Calculated properties

compound	symmetry	case	functional	remark	formation energy [eV]
SrAuSi3	I4mm	Si(Au)^{0}, 25-atom simulation cell, with respect to the elemental phases	PBE	doubtful	1.5
NaSn2	C2/m	Na(i)^{0}, in the sodium-rich limit, using a cell of 24 atoms	PBE	doubtful: it includes the strain energy of another functional's geometry	0.7